With rev-vdW-DF2 on r2SCAN+rVV10 geometries, we obtain for the reaction Al-O + CH3OH → Al-OCH3 + H-O of one molecule with one Al-O bond in a-Al<sub>2</sub>O<sub>3</sub> (at one 1.73 Å bond picked for a low transition state, with the attacked Al bonded to 4 O, and the leaving O to 3 Al at angles of 127° and 134° to the bond) (remark: barely checked against measurements; a learned potential made the glass; other bonds change too; probably about 0.2 eV too low, to judge by coupled cluster on molecules; the search is unsure in glasses with a metal; the attacked bond doesn't fully break; includes a lasting rearrangement of the glass) a saddle-point energy (isolated molecule + pristine glass taken as zero) of 1.59 eV.
Calculations on the reaction O-H* + Ru(EtCp)2 → O-Ru(EtCp)* + EtCpH (Ru(EtCp)2 = bis(ethylcyclopentadienyl)ruthenium) at a full inhibitor layer of butylphosphonic acid (bound by BuPO3H2 + OH* → PC4H10O3* + H2O; 0.7 per nm²) on methylated a-SiO<sub>2</sub> representing SiOCH, with surface densities of 2.8 nm⁻² for Si-CH<sub>3</sub> and 1.4 nm⁻² for OH (1.45 nm² cell) with r2SCAN+rVV10 (remark: not checked against measurements; one patch of a glass that a learned potential made; the slab may have a lower form) yield an energy of the transition state with respect to the separated reactants of 1.76 eV, a ΔE‡ (from the adsorbed state) of 2.66 eV, a ΔE<sub>TS</sub> = E<sub>TS</sub>(with inhibitor) − E<sub>TS</sub>(without inhibitor), best site on each surface of 0.57 eV, a reaction energy from the separated reactants to the adsorbed products of 0.92 eV and a reaction energy from the separated reactants to the separated products of 2.40 eV.
With rev-vdW-DF2//r2SCAN+rVV10, we obtain for the reaction EtOH → OEt* + H* (by O-H scission; EtOH = ethanol) on hydroxylated monoclinic ZrO<sub>2</sub> (-111) surface with a bridging OH density of 4.5 nm⁻² (1.33 nm² cell) (remark: r2SCAN+rVV10 missed its lab check on barriers; a lower path may exist) an energy of the transition state with respect to the separated reactants of -0.74 eV.
Calculations on the reaction [C4H9S]* + HfCpCl3 → Cl* + [C4H9S]Hf(C5H5)Cl2 (HfCpCl3 = trichloro(cyclopentadienyl)hafnium) at a full inhibitor layer of butanethiol (bound by BuSH → C4H9S* + ½ H2; 5.7 per nm²), less one molecule per cell, on clean Ru(0001) (1.57 nm² cell) with rev-vdW-DF2//r2SCAN+rVV10 (remark: not checked against measurements; from a constrained structure, not a true saddle) yield an energy of the transition state with respect to the separated reactants of 1.18 eV and a ΔE‡ (from the adsorbed state) of 1.64 eV.